{"compound": "clean W(110)", "system": "surface W atom (bonded to 10 W, and to Cl of the adsorbate; level with the adsorbate-free surface's top heavy atom) beside intact adsorbed MoO2Cl2, θ = 0.88 nm⁻²", "method": "r2SCAN on r2SCAN+rVV10 geometries", "remark": "partly dissociated, with a bond stretched by over 18%; at best metastable, as a reacted form is lower", "Bader effective charge of tungsten in the ground state [e]": 0.11, "atoms-in-molecules (AIM) charge on W with the core vacancy present and its charge counted [e]": -0.46}